Calculated properties

Q: What does r2SCAN+rVV10 give for an Y adatom on W(100) (remark: the program warned about an electronic state; the slab's magnetism may be an artefact)?
A: The distance to the closest W atom at the energetically most favorable site is 2.97 Å, the height h at the preferred adsorption site, above the top atom of the clean surface is 1.90 Å, the atoms-in-molecules (AIM) charge at the lowest-energy site is 1.18 e and the absolute value of the Hirshfeld-projected spin moment on the adatom, most stable site is 0.11 μ_B.

Task: estimate the r2SCAN+rVV10 result for an isolated Co adatom on 2 ML of pseudomorphic W on Mo(110) (remark: functionals disagree on its spin; the added element's arrangement is assumed).
Answer: distance to the closest W atom at the energetically most favorable site 2.39 Å, height h at the preferred adsorption site, above the top atom of the clean surface 1.78 Å, atoms-in-molecules (AIM) charge at the lowest-energy site -0.24 e and absolute value of the Hirshfeld-projected spin moment on the adatom, most stable site 1.89 μ_B